formula & symmetry & method & ΔH_f [eV atom⁻¹] \\
\hline
Ba2 Ge3 Sn1 Zn4 & P-4m2 & r2SCAN & -0.44 \\
Rb2LiMnBr6 & P-3m1 & r2SCAN+U+rVV10 & -1.54 \\
Ir1 Pt4 V5 & P4/mmm & r2SCAN & -0.62 \\
Al2 Ga5 & C2/c & r2SCAN & 0.11 \\
Ga2 Ni1 Pd4 Zn1 & P4/mmm & r2SCAN & -0.49 \\
Ga6 Y1 Zr1 & P4/mmm & r2SCAN & -0.51 \\
Pd5 Pt2 Ti5 & C2/m & r2SCAN & -0.66 \\
LiBeAsO4 & I-4 & r2SCAN & -2.12 \\
Co4 Hf2 Si4 Zr1 & Immm & r2SCAN & -0.76 \\
C10H10AgF6N4PS & P2_12_12 & r2SCAN+rVV10 & -0.63 \\
Ge1 Mn1 Se3 & R-3 & r2SCAN+rVV10 & -0.50 \\
As1 Mn2 Na1 O6 & R3 & r2SCAN+U & -1.85 \\
Mn2CrGa & P4/mmm & r2SCAN & -0.10 \\
Cl4 Cs1 K1 Mn1 & P2_1/m & r2SCAN+U+rVV10 & -2.00 \\
Ba1 Na1 Pb4 Pt2 & Amm2 & r2SCAN & -0.51 \\
Al1 In1 Mg1 O4 & P4_122 & r2SCAN & -2.69 \\